DFT results

| Crystal | Space group | System | Functional | Remark | ¹¹B nuclear quadrupole coupling eQV_zz/h [MHz] | Voronoi spin population of the atom [electrons] |
|---|---|---|---|---|---|---|
| BN | F-43m | Mg on B's site next to a vacancy of B, charge -1, spin 1/2, about C1 symmetry, nucleus: B with 4 N at 1.51 to 1.58 Å, 1.51 Å from the atom with the most spin | r2SCAN on HSE06 geometries | the ground state is unsure | -0.58 | -0.008 |